## Rb2GeCl2Br4 [C2/m]
DFT (r2SCAN) results
remark: without LO-TO splitting
maximum zone-center phonon frequency (no LO-TO splitting): 288 cm⁻¹